DFT results

## tetragonal HfMgAl₂ (P4/mmm)
HSE06 results
bulk modulus: 94 GPa

## Sc3AlN4 (C2/m)
vdW-DF2 results
calculated smallest direct gap: 1.469 eV

## CdBeSSe (Pmn21)
r2SCAN+D3(BJ)-ATM results
remark: doubtful: it includes the strain energy of another functional's geometry
energy of formation: -0.88 eV/atom

## Pt3SeS3Te2 (P3m1)
r2SCAN+D3(BJ) results
remark: without LO-TO splitting
top optical phonon: 312 cm-1

## CsKIn2O2 (Cm)
HSE06 results
remark: without LO-TO splitting
top optical phonon: 398 cm-1

## tetragonal ordered Sn₀.₁Ge₀.₃Si₀.₆ (I4̄m2), under uniaxial strain of -2% in the [110] direction
PBEsol results
energy relative to the unstrained cell: 2.765 meV/atom
uniaxial stress, positive in tension: -1.973 GPa

## tetragonal ScTiV₂P₂ (I4mm)
PET-OMAD-S (machine-learned potential) results
elastic constant C44: 95.14 GPa
Poisson's ratio (Hill average): 0.297
longitudinal speed of sound in a polycrystal: 7.042 km/s
transverse speed of sound in a polycrystal: 3.783 km/s
elastic Debye temperature: 521.0 K

## Mg4NiZn3 (P4/mmm)
SevenNet-l3i5 (machine-learned potential) results
remark: doubtful: it relaxed to a cell whose proportions differ from the given one's by over 8%
energy of formation: -0.12 eV/atom

## hexagonal ScAl₂ (P6/mmm)
r2SCAN results
volume: 18.2 Å³/atom

## ScGaAl2N4 (Pm), at 8 GPa
r2SCAN results
longest distance from Ga to its first shell of neighbours: 1.969 Å
change in volume: -3.954 %

## monoclinic CsRbCdZn₂O₄ (Cm)
r2SCAN results
remark: doubtful: the cell and its end members may not have kept one structure
energy of mixing from Rb2CdZn2O4 and Cs2CdZn2O4 in the C2/m structure: 4.417 meV/atom

## HfZr3I8 (R3m)
r2SCAN+D3(BJ) results
lowest optical phonon at the zone centre (negative if imaginary): 69.40 cm⁻¹

## YRhAuCu (Pmmm)
MACE-MPA-0 (machine-learned potential) results
volume: 17.4 Å³/atom

## KNaMg2Sn4O10F2 (C2/m)
SevenNet-l3i5 (machine-learned potential) results
energy of formation: -1.93 eV/atom

## LuWO4 (P2/c), +2.4% biaxial strain in the (010) plane, other dimensions held
PBEsol results
density of states within about 0.4 eV of the Fermi level: 0.469 states/eV per atom
energy relative to the unstrained cell: 15.82 meV/atom
mean in-plane stress, positive in tension: 8.417 GPa

## tetragonal Sc₂CoAg (P4/mmm), external pressure of 1.5 GPa
PBEsol results
volume: 16.7 Å³/atom